Zr2SiGeO8 (space group I-4m2)
functional: HSE06
remark: doubtful: two programs disagree under PBEsol
Ge–neighbour distance averaged over the 4 closest atoms: 1.729 Å

intermetallic Ni5CuAl4 (101) surface (space group P4/mmm, No. 123), 11.3 Å slab
functional: LDA
density of electronic states g(E) within roughly 0.2 eV on either side of the Fermi level: 0.529 states/eV per atom

intermetallic Ru3Sn7 (space group Im-3m, No. 229), Si replacing Sn (7-fold site), 1-in-28 replacement
functional: r2SCAN
lattice constant a: 9.371 Å
average distance from the dopant site to its 7 nearest neighbors: 2.758 Å
atomic volume change ΔΩ/Ω0: -1.076 %

intermetallic Fe8Al3 (10-11) surface (space group R-3m, No. 166), 6.9 Å slab
functional: PBEsol
vacuum work function: 4.18 eV

Li3Ce2C4O12F (space group P6_3/mmc, No. 194)
functional: r2SCAN
magnetization M: 0.09 Bohr magnetons per atom

SrPtPoO6 (space group P312, No. 149), neutral O vacancy defect, supercell size: 27 atoms
functional: r2SCAN0
theoretical E_gap (HOMO-LUMO): 2.250 eV

Hf7TiIr4 (space group Imma), middle pair
functional: HSE06
density of electronic states g(E) within roughly 0.4 eV on either side of the Fermi level: 0.618 states/eV per atom

BaCaCdAs2 (barium calcium cadmium arsenide) (space group Cmc2_1, No. 36), (010) facet, 8.8 Å slab
functional: GW (G0W0@PBEsol)
theoretical band-gap energy: 1.32 eV